First-principles data

gaseous Ru(CO)2, name: dicarbonylruthenium by ωB97M-V//ωB97X-D3(BJ) → ΔE_elec(triplet − singlet) 0.15 eV
gaseous RuOI2, name: diiodooxoruthenium by B2GP-PLYP-D3(BJ)//ωB97X-D3(BJ) (remark: a ground state's spin is unsure) → ΔE_elec(triplet − singlet) 0.27 eV
gaseous Rh(NMe2)2⁻, singlet, anion of: bis(dimethylamido)rhodium by PBE0-D3(BJ)//ωB97X-D3(BJ) (remark: a ground state's spin is unsure) → ΔE_elec(triplet − singlet) 0.00 eV
gaseous IrO2I2⁻, singlet, anion of: diiododioxoiridium by PBE0-D3(BJ)//ωB97X-D3(BJ) → ΔE_elec(triplet − singlet) 0.59 eV
gaseous IrOBr4⁺, singlet, rearranged, cation of: tetrabromooxoiridium by ωB97M-V//ωB97X-D3(BJ) → ΔE_elec(triplet − singlet) 0.56 eV
gaseous IrOBr2⁺, singlet, cation of: dibromooxoiridium by r2SCAN-D4//ωB97X-D3(BJ) → ΔE_elec(triplet − singlet) 0.07 eV
gaseous Sc(SH), name: (sulfanyl)scandium by r2SCAN-D4//ωB97X-D3(BJ) (remark: a ground state's spin is unsure) → ΔE_elec(triplet − singlet) -0.02 eV
gaseous Hf(OH)⁺, singlet, cation of: hydroxohafnium by ωB97M-V//ωB97X-D3(BJ) (remark: spin-contaminated) → ΔE_elec(triplet − singlet) 0.52 eV